r2SCAN+rVV10 predicts that NbRuTe (R-3m) has a number of 4d electrons per ruthenium atom in filled states of 7.3, an occupied Ru 4d band centre relative to EF of -2.76 eV, a number of 4d electrons per niobium atom in filled states of 4.1, an occupied Nb 4d band centre relative to EF of -2.63 eV, a number of 5s electrons per tellurium atom in filled states of 1.7 and an occupied Te 5s band centre relative to EF of -12.07 eV.
r2SCAN+rVV10 predicts that Bi2N2Se3 (P-1) has a number of 6s electrons per bismuth atom in filled states of 1.9, an occupied Bi 6s band center relative to the valence band maximum of -10.44 eV, a number of 6p electrons per bismuth atom in filled states of 2.0, an occupied Bi 6p band center relative to the valence band maximum of -3.14 eV, a number of 2p electrons per nitrogen atom in filled states of 3.0 and an occupied N 2p band center relative to the valence band maximum of -6.88 eV.
r2SCAN gives Cu2RhY (I4/mmm) a number of 4d electrons per yttrium atom in filled states of 2.4, an occupied Y 4d band centre relative to EF of -2.63 eV, a number of 4d electrons per rhodium atom in filled states of 8.5, an occupied Rh 4d band centre relative to EF of -2.09 eV, a number of 3d electrons per copper atom in filled states of 9.7 and an occupied Cu 3d band centre relative to EF of -2.73 eV.
r2SCAN+rVV10 predicts that C2H7N9O3 (P-1) has a number of 2p electrons per carbon atom in filled states of 2.2, an occupied C 2p band center relative to the valence band maximum of -6.40 eV, a number of 1s electrons per hydrogen atom in filled states of 0.4, an occupied H 1s band center relative to the valence band maximum of -7.88 eV, a number of 2p electrons per oxygen atom in filled states of 4.7 and an occupied O 2p band center relative to the valence band maximum of -3.92 eV.
r2SCAN gives H5NiSr2 (I4mm) a number of 3d electrons per nickel atom in filled states of 8.9, an occupied Ni 3d band center relative to the valence band maximum of -2.40 eV, a number of 1s electrons per hydrogen atom in filled states of 1.5 and an occupied H 1s band center relative to the valence band maximum of -4.50 eV.
r2SCAN+U gives Cl6CoLi4 (Cc) a number of 3d electrons per cobalt atom in filled states of 7.2, an occupied Co 3d band center relative to the valence band maximum of -2.62 eV, a number of 3p electrons per chlorine atom in filled states of 5.7 and an occupied Cl 3p band center relative to the valence band maximum of -1.68 eV.
r2SCAN predicts that ZnIn4Sn (P21/c) has a number of 3d electrons per zinc atom in filled states of 10, an occupied Zn 3d band centre relative to EF of -7.76 eV, a number of 5s electrons per indium atom in filled states of 1.3, an occupied In 5s band centre relative to EF of -4.88 eV, a number of 5p electrons per indium atom in filled states of 1.9 and an occupied In 5p band centre relative to EF of -3.46 eV.
r2SCAN+rVV10 predicts that As2BiI3Sr6 (C2/m) has a number of 6s electrons per bismuth atom in filled states of 1.8, an occupied Bi 6s band center relative to the valence band maximum of -9.14 eV, a number of 6p electrons per bismuth atom in filled states of 5.0, an occupied Bi 6p band center relative to the valence band maximum of -0.43 eV, a number of 4s electrons per arsenic atom in filled states of 1.8 and an occupied As 4s band center relative to the valence band maximum of -8.89 eV.
r2SCAN predicts that CRuSc2Sn (P4/mmm) has a number of 3d electrons per scandium atom in filled states of 1.9, an occupied Sc 3d band centre relative to EF of -2.76 eV, a number of 4d electrons per ruthenium atom in filled states of 7.1, an occupied Ru 4d band centre relative to EF of -2.80 eV, a number of 5s electrons per tin atom in filled states of 1.4 and an occupied Sn 5s band centre relative to EF of -8.32 eV.
r2SCAN+rVV10 gives Br4H2KRb (I422) a number of 4p electrons per bromine atom in filled states of 5.5 and an occupied Br 4p band center relative to the valence band maximum of -0.98 eV.
r2SCAN predicts that Ag6MgF12 (R-3) has a number of 4d electrons per silver atom in filled states of 9.5, an occupied Ag 4d band centre relative to EF of -2.30 eV, a number of 2p electrons per fluorine atom in filled states of 5.7 and an occupied F 2p band centre relative to EF of -3.94 eV.
r2SCAN predicts that CaLaIr2Ga (Imm2) has a number of 4s electrons per gallium atom in filled states of 1.3, an occupied Ga 4s band centre relative to EF of -6.94 eV, a number of 4p electrons per gallium atom in filled states of 2.2 and an occupied Ga 4p band centre relative to EF of -3.17 eV.
r2SCAN gives La2ScPt4Ge3 (P-4m2) a number of 5d electrons per lanthanum atom in filled states of 2.1, an occupied La 5d band centre relative to EF of -2.70 eV, a number of 4f electrons per lanthanum atom in filled states of 0.2, an occupied La 4f band centre relative to EF of -2.19 eV, a number of 3d electrons per scandium atom in filled states of 1.8 and an occupied Sc 3d band centre relative to EF of -2.66 eV.
r2SCAN gives H2PoTh (Pmmn) a number of 6d electrons per thorium atom in filled states of 2.5, an occupied Th 6d band center relative to the valence band maximum of -3.72 eV, a number of 5f electrons per thorium atom in filled states of 0.6, an occupied Th 5f band center relative to the valence band maximum of -2.18 eV, a number of 1s electrons per hydrogen atom in filled states of 1.1 and an occupied H 1s band center relative to the valence band maximum of -4.44 eV.
r2SCAN gives Y2PdAl (P4/mmm) a number of 4d electrons per yttrium atom in filled states of 2.1, an occupied Y 4d band centre relative to EF of -2.17 eV, a number of 4d electrons per palladium atom in filled states of 9.3, an occupied Pd 4d band centre relative to EF of -3.38 eV, a number of 3p electrons per aluminum atom in filled states of 2.3 and an occupied Al 3p band centre relative to EF of -2.09 eV.
r2SCAN gives V4CP2N (P-3m1) a number of 3d electrons per vanadium atom in filled states of 3.8, an occupied V 3d band centre relative to EF of -3.15 eV, a number of 2p electrons per carbon atom in filled states of 3.3, an occupied C 2p band centre relative to EF of -4.71 eV, a number of 3p electrons per phosphorus atom in filled states of 3.6 and an occupied P 3p band centre relative to EF of -4.53 eV.
r2SCAN+rVV10 gives Br3Cd2Cl4Cs3 (Immm) a number of 5p electrons per cesium atom in filled states of 6.0, an occupied Cs 5p band center relative to the valence band maximum of -6.40 eV, a number of 4d electrons per cadmium atom in filled states of 10, an occupied Cd 4d band center relative to the valence band maximum of -7.00 eV, a number of 4p electrons per bromine atom in filled states of 5.7 and an occupied Br 4p band center relative to the valence band maximum of -1.06 eV.
r2SCAN predicts that InPt4Tb (F-43m) has a number of 5p electrons per indium atom in filled states of 1.9 and an occupied In 5p band centre relative to EF of -4.25 eV.
r2SCAN predicts that AuNbPdZn (P4mm) has a number of 3d electrons per zinc atom in filled states of 10 and an occupied Zn 3d band centre relative to EF of -7.74 eV.
r2SCAN+rVV10 gives C39H31NO4S (P1) a number of 2p electrons per nitrogen atom in filled states of 3.4, an occupied N 2p band center relative to the valence band maximum of -4.47 eV, a number of 3p electrons per sulfur atom in filled states of 1.5 and an occupied S 3p band center relative to the valence band maximum of -7.46 eV.
r2SCAN gives Rh3RuSi4Y2 (P-4m2) a number of 3p electrons per silicon atom in filled states of 2.8 and an occupied Si 3p band centre relative to EF of -3.97 eV.
r2SCAN gives Ba2CuO4 (I4/mmm) a number of 5p electrons per barium atom in filled states of 5.9, an occupied Ba 5p band centre relative to EF of -10.38 eV, a number of 3d electrons per copper atom in filled states of 8.9, an occupied Cu 3d band centre relative to EF of -3.57 eV, a number of 2p electrons per oxygen atom in filled states of 5.1 and an occupied O 2p band centre relative to EF of -1.71 eV.
r2SCAN gives Ga2MgPd2Sc (P-3m1) a number of 3d electrons per scandium atom in filled states of 1.8, an occupied Sc 3d band centre relative to EF of -2.07 eV, a number of 4d electrons per palladium atom in filled states of 9.3, an occupied Pd 4d band centre relative to EF of -3.53 eV, a number of 4s electrons per gallium atom in filled states of 1.3 and an occupied Ga 4s band centre relative to EF of -6.66 eV.
r2SCAN gives Ti5Mo4Zn (P4/mmm) a number of 3d electrons per titanium atom in filled states of 2.9, an occupied Ti 3d band centre relative to EF of -1.45 eV, a number of 4d electrons per molybdenum atom in filled states of 5.5, an occupied Mo 4d band centre relative to EF of -1.72 eV, a number of 3d electrons per zinc atom in filled states of 9.9 and an occupied Zn 3d band centre relative to EF of -7.20 eV.
r2SCAN predicts that Li2WO4 (R-3) has a number of 5d electrons per tungsten atom in filled states of 3.2, an occupied W 5d band center relative to the valence band maximum of -3.22 eV, a number of 2p electrons per oxygen atom in filled states of 4.9 and an occupied O 2p band center relative to the valence band maximum of -1.65 eV.
r2SCAN predicts that GaLa2Ni (P21/m) has a number of 5d electrons per lanthanum atom in filled states of 2.3, an occupied La 5d band centre relative to EF of -1.58 eV, a number of 4f electrons per lanthanum atom in filled states of 0.2, an occupied La 4f band centre relative to EF of -1.27 eV, a number of 3d electrons per nickel atom in filled states of 8.8 and an occupied Ni 3d band centre relative to EF of -1.92 eV.
r2SCAN predicts that Al2Fe2IrPdTi2 (P-4m2) has a number of 4d electrons per palladium atom in filled states of 9.2, an occupied Pd 4d band centre relative to EF of -4.49 eV, a number of 3p electrons per aluminum atom in filled states of 2.5 and an occupied Al 3p band centre relative to EF of -3.58 eV.
r2SCAN predicts that CoGa2La (Cmcm) has a number of 4s electrons per gallium atom in filled states of 1.1, an occupied Ga 4s band centre relative to EF of -6.72 eV, a number of 4p electrons per gallium atom in filled states of 2.1 and an occupied Ga 4p band centre relative to EF of -3.00 eV.
r2SCAN predicts that AuLa2PdZn4 (Amm2) has a number of 5d electrons per lanthanum atom in filled states of 2.7, an occupied La 5d band centre relative to EF of -2.41 eV, a number of 4f electrons per lanthanum atom in filled states of 0.2, an occupied La 4f band centre relative to EF of -1.74 eV, a number of 4d electrons per palladium atom in filled states of 9.4 and an occupied Pd 4d band centre relative to EF of -3.23 eV.
r2SCAN gives AlB3O7Sr (Cmme) a number of 3p electrons per aluminum atom in filled states of 0.7, an occupied Al 3p band center relative to the valence band maximum of -4.05 eV, a number of 2p electrons per boron atom in filled states of 1.1, an occupied B 2p band center relative to the valence band maximum of -5.28 eV, a number of 2p electrons per oxygen atom in filled states of 5.0 and an occupied O 2p band center relative to the valence band maximum of -2.95 eV.
r2SCAN+rVV10 predicts that C10H11NO3S (P-1) has a number of 2p electrons per carbon atom in filled states of 2.9, an occupied C 2p band center relative to the valence band maximum of -4.25 eV, a number of 1s electrons per hydrogen atom in filled states of 0.7, an occupied H 1s band center relative to the valence band maximum of -4.83 eV, a number of 2p electrons per oxygen atom in filled states of 4.6 and an occupied O 2p band center relative to the valence band maximum of -3.30 eV.
r2SCAN+rVV10 gives C18H17BrO2S (P-1) a number of 3p electrons per sulfur atom in filled states of 2.7, an occupied S 3p band center relative to the valence band maximum of -4.86 eV, a number of 4p electrons per bromine atom in filled states of 5.0 and an occupied Br 4p band center relative to the valence band maximum of -2.45 eV.